Compound & Case & Theory & Remark & Initial-state O 1s core-level binding energy shift relative to the O average in the defect-free film [eV] & O 1s BE shift (initial state only, same atom, defective minus pristine) [eV] \\
\hline
amorphous InGaZnO$_{4}$ & O atom (bonded to 1 In and 3 Zn; 3.20 Å from the defect) at an O vacancy (charge 0; the missing O was bonded to 2 Ga and 1 Zn; nearest metals Ga at 1.1 Å, Zn at 2.1 Å, Ga at 2.8 Å, Ga at 3.0 Å and Ga at 3.2 Å) & r2SCAN & not checked against measurements; a learned potential made the glass; with the core hole its sign may differ & 0.02 & 0.09 \\